Calculated properties

- monoclinic La$_{3}$Cu$_{2}$Ag$_{4}$ (C2/m, #12): r²SCAN density of states at the Fermi level 0.66 per eV per atom
- orthorhombic Ti$_{2}$MnSi$_{2}$ (Immm, #71): r²SCAN density of states at the Fermi level 0.29 per eV per atom
- monoclinic Zr$_{2}$Ru$_{4}$Ga$_{3}$ (C2/m, #12): r²SCAN density of states at the Fermi level 0.39 per eV per atom
- orthorhombic Pd$_{2}$TiSi (Cmcm, #63): r²SCAN density of states at the Fermi level 0.76 per eV per atom